Simulation summary

[r²SCAN+rVV10] amorphous phase of InGaZnO4, reaction In-O + HF → In-F + H-O of one molecule with one In-O bond, at one 2.1 Å bond picked for a low product, with the attacked In bonded to 5 O, and the leaving O to 2 In and 2 Zn at angles of 101°, 119° and 128° to the bond, in the product (remark: a learned potential made the glass; the molecule falls apart with no barrier; the attacked bond doesn't fully break): distance of the departing oxygen atom from the attacked indium atom = 2.21 angstrom, separation between the In under attack and the incoming molecule's F = 2.24 angstrom, F(molecule)–H(transferred) distance = 3.83 angstrom, distance between the leaving-group oxygen and the transferring hydrogen = 0.99 angstrom